compound	symmetry	system	functional	remark	result	lab value
Hf₂ZrNbTe₈	P3̄m1, No. 164	-	PBE+D3(BJ)	-	density 7.925 g/cm³; mean distance to the nearest neighbour 2.850 Å; lattice constant a 3.805 Å; lattice constant c 26.10 Å; mean distance from the Te site to its 3 nearest neighbours 2.850 Å	-
ordered SnS₁.₅Se₀.₅	P3m1, No. 156	biaxially strained by -3% in the (112̄0) plane	LDA	doubtful: the gap is so narrow that the bands may be crossed or inverted	calculated smallest direct gap 0.799 eV	-
WZ AlAs	-	+1.5% uniaxial strain parallel to [11̄00]	r2SCAN+rVV10	-	calculated band gap 1.93 eV	unstrained AlAs (F-43m): band gap 2.16 eV (298 K)
Pb2Si	Imm2	+0.75% uniaxial strain along [100]	r²SCAN	-	calculated band gap 0.00 eV	-